* electron-impact fragmentation of CoClBr gas into the cation CoBr⁺ and the atomic anion Cl⁻: CCSD(T)//ωB97X-D3(BJ) (remark: not checked against measurements) 0 K thermochemical threshold energy 9.29 eV
* zinc-blende GaSb (F-43m), Si on Ga's site, charge +1, no free-carrier scattering, 1e20 defects/cm³: r²SCAN + T-matrix and Boltzmann transport (remark: this method missed its lab check on dopants that give free carriers; the defect's scattering is probably a little low) relative lowering of the 300 K lattice thermal conductivity 15 %, additional thermal resistivity at 300 K 4.7 m K/kW
* hydroxylated monoclinic HfO2(-111), with 2.3 terminal OH and 2.3 bridging OH per nm², Si atom (bonded to 2 N and 2 C) of intact adsorbed SiMe2(NMe2)2, coverage 0.76 per nm²: PBEsol ΔSCF on r²SCAN+rVV10 geometries (remark: not checked against measurements) Si 2p3/2 BE shift vs. Si bonded to 2 N and 2 C in Me2Si(NMe2)2(g) 0.28 eV
* Pt(MeCp)Me3 adsorbed on bare α-Al2O3(0001), 0.73 intact molecules per nm²: r²SCAN+rVV10 adsorbate net charge from Bader analysis 0.03 e, vacuum energy level shift on adsorption -0.43 eV
* H atom in an interstitial position near the boundary between orthorhombic Hf0.5Zr0.5O2(100) and amorphous SiO2, host a-SiO2, depth from interface 1: 0.9 Å, bonded neighbors: 1 O at q = +1, 1 Si at q = -1: HSE06 (remark: one site in one model; the H stays a proton, with its electrons on the stack's own atoms; this method missed its lab check) effective U for charge state 0 -2.96 eV
* amorphous In-Zn oxide (In:Zn = 1:3), Zn atom (with a share of the trapped electrons; neighbours O at 1.98, 2.06 and 2.07 Å; nearest metal Zn at 2.61 Å; 1.7 Å from the defect) at an O vacancy (charge 0; the missing O was bonded to 1 In and 3 Zn; nearest metals Zn at 1.7 Å, Zn at 1.8 Å, In at 2.0 Å, Zn at 2.4 Å and In at 3.3 Å): r2SCAN (remark: such values missed their lab check; a learned potential made the glass) zinc-67 quadrupolar coupling C_Q 10.6 MHz, quadrupolar asymmetry 0.59
* non-crystalline Ga-Zn oxide of metal composition Ga:Zn = 1:2, Ga atom (bonded to 5 O; 2.43 Å from the defect) at interstitial H (charge -1; as a hydroxyl; nearest metals Ga at 2.4 Å, Zn at 2.5 Å, Zn at 2.5 Å, Zn at 2.6 Å and Zn at 3.0 Å): HSE06 on r²SCAN geometries (remark: such values missed their lab check; a learned potential made the glass; it may ionize in a larger cell; metals trap two of the electrons, and in HSE06 such forms are almost never as stable as charge +1) gallium-71 quadrupolar coupling C_Q -28.0 MHz
* gas-phase dissociation Ir(Me-amd)(CO)2 → Ir(CO)2 + Me-amd, Me-amd: N,N'-dimethylacetamidinato: ωB97M-V//ωB97X-D3(BJ) (remark: not checked against measurements) bond dissociation energy at 0 K 4.18 eV
* Si₂Ge-back-bonded Ge dangling bond near the interface of SiO2 with strain-free Si0.25Ge0.75(001), 0.9 Å into the Si0.25Ge0.75 from interface 1, total charge 0, reaction: Ge-H → bare Ge + H in a nearby bond: RPBE (remark: one path at one site in one model; the products have a lower arrangement; the same calculation in HSE06 missed its lab check) activation energy of the reverse reaction 0.28 eV, energy of the final state relative to the initial state 1.60 eV
* the aqueous cleavage of the Si-N bond of Si(NH2)2-NH in the ring Si(NH2)2NH(SiH2NH)2 (a cluster model of silicon nitride) by HF2⁻, 3 further explicit waters, etchant at 1 mol/L, associative path: LC-ωPBE-D3(BJ)/SMD//B3LYP-D4 (remark: this method missed its lab check; the change with temperature is unreliable; ωB97M-V's Si-N barriers are far below those from measured etch rates) log10 of the Eyring rate constant per bond (s⁻¹) at 80 °C and 1 M etchant 4.5
* a parallel bilayer of MoS2 in AbA AbA stacking, under a vertical pressure of 4 GPa, sites lettered from the bottom, anions in capitals: optB86b-vdW (remark: not checked against measurements; sensitive to the choice of valence shells) ΔE (ΔH under pressure) vs. AbA BcB stacking 194.66 meV per unit cell, interlayer distance between facing atomic planes 3.285 Å
* α-cristobalite SiO2(101) with 4.9 ≡Si-OH per nm² (one OH per surface Si bearing it), etch step (*O)3SiH + H2O(g) → (*O)2SiH(OH) + *OH (H2O breaking the Si-O back bond), simulation cell with a 1.63 nm² cross-section parallel to the surface: RPBE//r²SCAN+rVV10 (remark: not checked against measurements) initial-state adsorption energy E_ads (negative values indicate binding) -0.36 eV, energy of reaction, separated reactants to product 1.03 eV, reaction energy from the separated reactants to the product, at the best site found 0.30 eV
* an N dangling bond (backed by two Si and one Ga) near the interface of Si3N4 on the polar faces of GaN, 1.5 Å into the amorphous Si3N4 from interface 1, the Ga face, (0001), of GaN against Si3N4, total charge 0, reaction: N-H → bare N + H on a nearby anion: r2SCAN (remark: one path at one site in one model; not checked against measurements) activation energy of the forward reaction 0.37 eV, activation energy of the reverse reaction 0.26 eV, energy of the final state relative to the initial state 0.11 eV
* bilayer of H-MoSTe (S-Mo-Te from the bottom) on MoSe2 sliding from AbA BcB to AbA CaC stacking, stacking listed bottom to top, anions in uppercase, layers strained to a common in-plane lattice constant: optB86b-vdW (remark: not checked against measurements; sensitive to the choice of valence shells) interlayer binding energy (in AbA BcB stacking) 25.94 meV/Å², sliding barrier (out of AbA BcB stacking) 22.62 meV per unit cell, sliding barrier per area (out of AbA BcB stacking) 2.377 meV/Å², sliding barrier E_b from the AbA CaC state 13.83 meV per unit cell, peak interlayer shear stress (out of AbA BcB stacking) 596 MPa
* *NHNH → *NHN + *H over Ru(10-15): rev-vdW-DF2 stretched N-H bond length in the TS geometry (bond breaking) 1.45 Å, modulus of the imaginary harmonic frequency of the transition structure on a rigid slab 1240 cm^-1, net atomic Bader charges summed over the adsorbate in the transition state -0.78 e, ZPE correction to the forward barrier -0.22 eV
* C (Fd-3m), F(i) center, q = +1: r²SCAN + T-matrix (remark: not checked against measurements; rough, as an atom is too loosely held to be harmonic) frequency of resonant phonon scattering 1.9 THz